Computed values

non-crystalline Ga2O3, Ga atom (bonded to 4 O; to 5 O without the defect; 3.52 Å from the defect) at an O vacancy holding one H (charge -1; as H on metal; the missing O was bonded to 3 Ga; nearest metals Ga at 1.5 Å, Ga at 1.7 Å, Ga at 2.2 Å, Ga at 2.9 Å and Ga at 3.4 Å) | LAK on r2SCAN geometries (remark: such values missed their lab check; a learned potential made the glass; metals trap two of the electrons, and in HSE06 such forms are almost never as stable as charge +1; includes a lasting rearrangement of the glass) | quadrupole interaction constant C_Q of the ⁷¹Ga nucleus 17.7 MHz
amorphous 2:3:1 indium-gallium-zinc oxide, Ga atom (bonded to 4 O; 3.31 Å from the defect) at interstitial H (charge -1; as a hydroxyl; nearest metals Ga at 2.4 Å, In at 2.6 Å, Ga at 2.6 Å, In at 3.0 Å and Zn at 3.1 Å) | r²SCAN (remark: such values missed their lab check; a learned potential made the glass; metals trap two of the electrons, and in HSE06 such forms are almost never as stable as charge +1) | quadrupole interaction constant C_Q of the ⁷¹Ga nucleus 17.4 MHz | quadrupolar asymmetry parameter ηQ 0.59
amorphous In-Ga-Zn oxide (In:Ga:Zn = 4:1:1), Ga atom (bonded to 4 O at 1.83 to 1.89 Å), defect-free, quenched sample 3 | r²SCAN (remark: such values missed their lab check; a learned potential made the glass) | quadrupole interaction constant C_Q of the ⁷¹Ga nucleus -9.1 MHz | quadrupolar asymmetry parameter ηQ 0.38
amorphous 1:3:2 indium-gallium-zinc oxide, Ga atom (bonded to 4 O; 3.58 Å from the defect) at interstitial H (charge +1; as a hydroxyl; nearest metals Zn at 2.5 Å, In at 2.7 Å, Zn at 2.8 Å, Ga at 3.0 Å and Zn at 3.0 Å) | LAK on r2SCAN geometries (remark: such values missed their lab check; a learned potential made the glass) | quadrupole interaction constant C_Q of the ⁷¹Ga nucleus 8.4 MHz
amorphous oxide of In and Ga in the atomic ratio 1:5, Ga atom (bonded to 4 O; 3.58 Å from the defect) at an O vacancy holding one H (charge -1; as H on metal; the missing O was bonded to 3 Ga; nearest metals Ga at 2.1 Å, Ga at 2.2 Å, Ga at 2.3 Å, Ga at 3.1 Å and Ga at 3.7 Å) | LAK on r2SCAN geometries (remark: such values missed their lab check; a learned potential made the glass; metals trap two of the electrons, and in HSE06 such forms are almost never as stable as charge +1; includes a lasting rearrangement of the glass) | quadrupole interaction constant C_Q of the ⁷¹Ga nucleus -21.9 MHz
amorphous oxide of Ga and Zn in the atomic ratio 5:1, Ga atom (with a share of the trapped electrons; neighbours O at 1.85, 1.97 and 2.01 Å; nearest metal Ga at 2.58 Å; 1.45 Å from the defect) at an O vacancy (charge 0; the missing O was bonded to 3 Ga; nearest metals Ga at 1.4 Å, Ga at 1.5 Å, Ga at 2.1 Å, Ga at 3.2 Å and Ga at 3.3 Å) | LAK on r2SCAN geometries (remark: such values missed their lab check; a learned potential made the glass) | quadrupole interaction constant C_Q of the ⁷¹Ga nucleus -30.7 MHz | quadrupolar asymmetry parameter ηQ 0.25
amorphous 2:1:1 indium-gallium-zinc oxide, Ga atom (bonded to 5 O; 3.19 Å from the defect) at interstitial H (charge -1; as H on metal; nearest metals In at 1.9 Å, In at 2.0 Å, Ga at 3.2 Å, Ga at 3.3 Å and In at 3.3 Å) | LAK on r2SCAN geometries (remark: such values missed their lab check; a learned potential made the glass; usually not the lowest form at this charge) | quadrupole interaction constant C_Q of the ⁷¹Ga nucleus 9.2 MHz
amorphous 1:4:1 indium-gallium-zinc oxide, Ga atom (neighbours O at 1.82, 1.86, 1.86 and 1.92 Å; nearest metal Ga at 3.06 Å; 2.2 Å from the defect) at an O vacancy (charge +2; the missing O was bonded to 3 Ga; nearest metals Ga at 2.0 Å, Ga at 2.1 Å, Ga at 2.2 Å, Ga at 2.9 Å and Ga at 3.5 Å) | HSE06 on r2SCAN geometries (remark: such values missed their lab check; a learned potential made the glass; includes a lasting rearrangement of the glass) | quadrupole interaction constant C_Q of the ⁷¹Ga nucleus 29.6 MHz | quadrupolar asymmetry parameter ηQ 0.23
amorphous 4:2:3 indium-gallium-zinc oxide, Ga atom (bonded to 4 O at 1.85 to 1.87 Å), defect-free, quenched sample 4 | r2SCAN with semicore states (remark: such values missed their lab check; a learned potential made the glass) | quadrupole interaction constant C_Q of the ⁷¹Ga nucleus 43.7 MHz
non-crystalline InGaZnO4, Ga atom (neighbours O at 1.79, 1.80 and 1.90 Å; H at 1.62 Å; nearest metal Zn at 3.00 Å; 1.62 Å from the defect) at an O vacancy holding two H (charge 0; as two H on metals; the missing O was bonded to 2 Ga and 1 Zn; nearest metals Ga at 1.7 Å, Ga at 1.9 Å, Zn at 2.0 Å, Zn at 3.8 Å and In at 3.9 Å) | LAK on r2SCAN geometries (remark: such values missed their lab check; a learned potential made the glass; the sign means little, as η is near 1) | quadrupole interaction constant C_Q of the ⁷¹Ga nucleus 17.0 MHz | quadrupolar asymmetry parameter ηQ 0.98
amorphous 1:3:6 indium-gallium-zinc oxide, Ga atom (bonded to 4 O at 1.82 to 1.86 Å), defect-free, quenched sample 2 | LAK on r2SCAN geometries (remark: such values missed their lab check; a learned potential made the glass) | quadrupole interaction constant C_Q of the ⁷¹Ga nucleus 11.6 MHz
amorphous 1:2:1 indium-gallium-zinc oxide, Ga atom (bonded to 4 O at 1.82 to 1.86 Å), defect-free, quenched sample 3 | r2SCAN with semicore states (remark: such values missed their lab check; a learned potential made the glass; the sign means little, as η is near 1) | quadrupole interaction constant C_Q of the ⁷¹Ga nucleus 10.1 MHz
amorphous 3:1:1 indium-gallium-zinc oxide, Ga atom (bonded to 4 O; 3.86 Å from the defect) at interstitial H (charge -1; as H on metal; nearest metals Zn at 1.7 Å, In at 1.9 Å, In at 3.0 Å, In at 3.3 Å and Ga at 3.4 Å) | r²SCAN (remark: such values missed their lab check; a learned potential made the glass; usually not the lowest form at this charge) | quadrupole interaction constant C_Q of the ⁷¹Ga nucleus 20.0 MHz | quadrupolar asymmetry parameter ηQ 0.52
amorphous In-Ga oxide (In:Ga = 1:1), Ga atom (bonded to 4 O; 3.56 Å from the defect) at interstitial H (charge -1; as a hydroxyl; nearest metals Ga at 2.5 Å, In at 2.7 Å, Ga at 2.8 Å, In at 3.1 Å and Ga at 3.3 Å) | HSE06 on r2SCAN geometries (remark: such values missed their lab check; a learned potential made the glass; it may ionize in a larger cell; metals trap two of the electrons, and in HSE06 such forms are almost never as stable as charge +1; includes a lasting rearrangement of the glass; the sign means little, as η is near 1) | quadrupole interaction constant C_Q of the ⁷¹Ga nucleus 7.2 MHz
amorphous oxide of In and Ga in the atomic ratio 1:2, Ga atom (bonded to 4 O; 3.19 Å from the defect) at interstitial H (charge -1; as H on metal; nearest metals In at 1.8 Å, Ga at 1.9 Å, Ga at 3.2 Å, In at 3.3 Å and Ga at 3.7 Å) | LAK on r2SCAN geometries (remark: such values missed their lab check; a learned potential made the glass; usually not the lowest form at this charge) | quadrupole interaction constant C_Q of the ⁷¹Ga nucleus 15.5 MHz
amorphous oxide of In and Ga in the atomic ratio 3:1, Ga atom (bonded to 4 O at 1.82 to 1.98 Å), defect-free, quenched sample 1 | r2SCAN with semicore states (remark: such values missed their lab check; a learned potential made the glass) | quadrupole interaction constant C_Q of the ⁷¹Ga nucleus 23.0 MHz